Calculated properties

We ran harmonic transition-state theory on optB88-vdW//rev-vdW-DF2 on the reaction MoCp(CO)2(NO)* → Mo(CO)2(NO)* + (Cp)* on Mo(110) precovered with 9.1 CO per nm² (1.75 nm² cell) (remark: the same calculation in rev-vdW-DF2 missed its lab check on clean surfaces' barriers; a lower path may have been missed; any barrier to entering the layer is left out; only an estimate, as no saddle converged; may be too fast, as any rise to the separated fragments isn't counted) and found that its decadic logarithm of the reactive sticking coefficient at 300 °C in the absence of blocking by the layer is -0.7.

When the reaction Ru(cod)(CO)3* → Ru(CO)3* + cod* on Ru(0001) precovered with 7.5 NH per nm² (1.59 nm² cell, cod: 1,5-cyclooctadiene) is calculated with harmonic transition-state theory on rev-vdW-DF2 (remark: this method missed its lab check on clean surfaces' barriers; the layer has a lower arrangement that the search missed; only an estimate, as no saddle converged; may be too fast, as any rise to the separated fragments isn't counted), the decadic logarithm of the reactive sticking coefficient at 300 °C in the absence of blocking by the layer is 0.0.

When the reaction Al(CH3)3* → Al(CH3)2* + CH3* on Al-terminated γ-TiAl(110) precovered with 6.6 I per nm² (1.37 nm² cell) is calculated with harmonic transition-state theory on r2SCAN+rVV10//rev-vdW-DF2 (remark: the same calculation in rev-vdW-DF2 missed its lab check on clean surfaces' barriers; the saddle has no imaginary mode on a rigid slab; the surface itself rearranges; the layer rearranges into a higher form than its reference, and a lower one may exist; may include a further rebuilding of the surface; getting through the layer probably has a higher barrier; the slab's lower magnetic state isn't used; may be too fast, as any rise to the separated fragments isn't counted), the decadic logarithm of the reactive sticking coefficient at 300 °C in the absence of blocking by the layer is -16.2.

We ran harmonic transition-state theory on r2SCAN+rVV10//rev-vdW-DF2 on the reaction Ni(dmap)2* → Ni(dmap)* + dmap* on Ni/Si-terminated NiSi(111) precovered with 3.9 I per nm² (1.54 nm² cell, dmap: 1-dimethylamino-2-propoxide) (remark: the same calculation in rev-vdW-DF2 missed its lab check on clean surfaces' barriers; any barrier to entering the layer is left out; may be too fast, as any rise to the separated fragments isn't counted) and found that its decadic logarithm of the reactive sticking coefficient at 300 °C in the absence of blocking by the layer is 0.0.

When the splitting of adsorbed O2 into 2 adsorbed oxygen atoms on the rhodium (211) surface bearing 1.7 acetylacetonate groups per square nanometer (1.78 nm² cell, acac: acetylacetonate) is calculated with harmonic transition-state theory on rev-vdW-DF2 (remark: this method missed its lab check on clean surfaces' barriers; any barrier to entering the layer is left out), the decadic logarithm of the reactive sticking coefficient at 300 °C in the absence of blocking by the layer is 0.0.

We ran harmonic transition-state theory on RPBE//rev-vdW-DF2 on SiH3N(CH3)2* → SiH2N(CH3)2* + H* on Ru/Si-terminated RuSi(110) (CsCl-type) with 12.3 F per nm² already adsorbed (0.97 nm² cell) (remark: the layer has a lower arrangement that the search missed; the surface itself rearranges; counts from the reactant's rearranged layer; may include a further rebuilding of the surface; any barrier to entering the layer is left out; may be too fast, as any rise to the separated fragments isn't counted) and found that its decadic logarithm of the reactive sticking coefficient at 300 °C in the absence of blocking by the layer is -9.3.

When the reaction Ir(MeCp)(cod)* → Ir(cyclo[CCH2CH2CHCHCH2CH2CH])(MeCp)* + H* on Ir(111) precovered with 5.0 O per nm² (1.61 nm² cell, cod: 1,5-cyclooctadiene) is calculated with harmonic transition-state theory on optB88-vdW//rev-vdW-DF2 (remark: the same calculation in rev-vdW-DF2 missed its lab check on clean surfaces' barriers; any barrier to entering the layer is left out), the decadic logarithm of the reactive sticking coefficient at 300 °C in the absence of blocking by the layer is 0.0.

We ran harmonic transition-state theory on rev-vdW-DF2 on the reaction SiHCl3* → SiCl3* + H* on Si-terminated Mo3Si(110) precovered with 3.7 PF3 per nm² (1.35 nm² cell) (remark: this method missed its lab check on clean surfaces' barriers; any barrier to entering the layer is left out; may be too fast, as any rise to the separated fragments isn't counted) and found that its decadic logarithm of the reactive sticking coefficient at 300 °C in the absence of blocking by the layer is -3.3.

When the reaction Co(acac)3* → Co(acac)2* + acac* on Co/Si-terminated CoSi(100) precovered with 5.1 Cl per nm² (1.56 nm² cell, acac: acetylacetonate) is calculated with harmonic transition-state theory on RPBE//rev-vdW-DF2 (remark: only an estimate, as no saddle converged; may be too fast, as any rise to the separated fragments isn't counted), the decadic logarithm of the reactive sticking coefficient at 300 °C in the absence of blocking by the layer is -48.8.

We ran harmonic transition-state theory on RPBE//rev-vdW-DF2 on the dissociation of SiBrI3* into SiI3* and Br* on Si-terminated hexagonal MoSi2(10-11) and found that its base-10 logarithm of the reactive sticking coefficient at 300 °C is -15.4.

We ran harmonic transition-state theory on optB88-vdW//rev-vdW-DF2 on the reaction H2* → 2 H* on Si-terminated tetragonal WSi2(112) precovered with 14.5 Si per nm² (1.24 nm² cell) (remark: the same calculation in rev-vdW-DF2 missed its lab check on clean surfaces' barriers; the surface itself rearranges; the layer rearranges into a lower form than its reference; the search may have missed a lower arrangement of the layer) and found that its base-10 logarithm of the reactive sticking coefficient at 300 °C is -4.1.

When the surface step HF_ads → F_ads + H_ads on C54-TiSi2(111) (Si-terminated) with 15.4 F per nm² preadsorbed (1.36 nm² cell) is calculated with harmonic transition-state theory on optB88-vdW//rev-vdW-DF2 (remark: the same calculation in rev-vdW-DF2 missed its lab check on clean surfaces' barriers; the layer has a lower arrangement that the search missed; the surface itself rearranges; counts from the reactant's rearranged layer; may include a further rebuilding of the surface), the decadic logarithm of the reactive sticking coefficient at 300 °C in the absence of blocking by the layer is -3.6.

When the reaction HF* → F* + H* on Al-terminated Al3Ta(110) precovered with 17.2 F per nm² (1.4 nm² cell) is calculated with harmonic transition-state theory on optB88-vdW//rev-vdW-DF2 (remark: the same calculation in rev-vdW-DF2 missed its lab check on clean surfaces' barriers; the layer has a lower arrangement that the search missed; the surface itself rearranges; counts from the reactant's rearranged layer; the top may be too high, as its layer is in a higher form than the reactant's; may include a further rebuilding of the surface; the layer is metastable), the decadic logarithm of the reactive sticking coefficient at 300 °C in the absence of blocking by the layer is -7.6.

We ran harmonic transition-state theory on rev-vdW-DF2 on the dissociation of SiHI3* into SiHI2* and I* on the Si-terminated HfSi(210) surface (lattice parameters b < c < a) (remark: this method missed its lab check on barriers; it probably has a faster way to split; further bonds break past the saddle) and found that its base-10 logarithm of the reactive sticking coefficient at 300 °C is 0.0.

When the reaction Cu(dmap)2* → Cu(dmap)* + dmap* on Al-terminated θ-CuAl2(001) precovered with 2.7 C2H5 per nm² (1.83 nm² cell, dmap: 1-dimethylamino-2-propoxide) is calculated with harmonic transition-state theory on RPBE//rev-vdW-DF2 (remark: the saddle has no imaginary mode on a rigid slab; the surface itself rearranges; may be too fast, as any rise to the separated fragments isn't counted), the decadic logarithm of the reactive sticking coefficient at 300 °C in the absence of blocking by the layer is 0.0.

When the reaction Ni(CH2CHCH2)(Cp)* → Ni(CH2CHCH2)* + (Cp)* on Si-terminated NiSi2(111) precovered with 5.2 CH2CHCH2 per nm² (1.15 nm² cell) is calculated with harmonic transition-state theory on r2SCAN+rVV10//rev-vdW-DF2 (remark: the same calculation in rev-vdW-DF2 missed its lab check on clean surfaces' barriers; counts from the reactant's rearranged layer; the top may be too high, as its layer is in a higher form than the reactant's; the search may have missed a lower arrangement of the layer; a lower path may have been missed; only an estimate, as no saddle converged; may be too fast, as any rise to the separated fragments isn't counted), the decadic logarithm of the reactive sticking coefficient at 300 °C in the absence of blocking by the layer is -38.2.

We ran harmonic transition-state theory on r2SCAN+rVV10//rev-vdW-DF2 on the reaction SiH3N(CH3)2* → SiH2N(CH3)2* + H* on Si-terminated TaSi2(10-12) precovered with 7.9 CH3 per nm² (1.53 nm² cell) (remark: the same calculation in rev-vdW-DF2 missed its lab check on clean surfaces' barriers; the layer has a lower arrangement that the search missed; the surface itself rearranges; may be too fast, as any rise to the separated fragments isn't counted) and found that its decadic logarithm of the reactive sticking coefficient at 300 °C in the absence of blocking by the layer is -10.3.

We ran harmonic transition-state theory on rev-vdW-DF2 on the reaction Si2Cl6* → SiCl2SiCl3* + Cl* on Si-terminated CoSi2(111) precovered with 5.4 CH2CHCH2 per nm² (1.12 nm² cell) (remark: this method missed its lab check on clean surfaces' barriers; the barrier may be too high, as the path starts above the reactants' lowest state; the surface itself rearranges; the layer rearranges into a higher form than its reference, and a lower one may exist; the barrier may be too low, as DFT didn't follow the whole path; may be too fast, as any rise to the separated fragments isn't counted) and found that its decadic logarithm of the reactive sticking coefficient at 300 °C in the absence of blocking by the layer is -11.0.

We ran harmonic transition-state theory on r2SCAN+rVV10//rev-vdW-DF2 on the reaction SiH3Cl* → SiH3* + Cl* on Si-terminated NbSi2(10-12) precovered with 9.1 Cl per nm² (1.53 nm² cell) (remark: the same calculation in rev-vdW-DF2 missed its lab check on clean surfaces' barriers; the layer has a lower arrangement that the search missed; the barrier may be too high, as the path starts above the reactants' lowest state; the surface itself rearranges; counts from the reactant's rearranged layer; the top may be too high, as its layer is in a higher form than the reactant's; the search may have missed a lower arrangement of the layer; may include a further rebuilding of the surface) and found that its decadic logarithm of the reactive sticking coefficient at 300 °C in the absence of blocking by the layer is -27.4.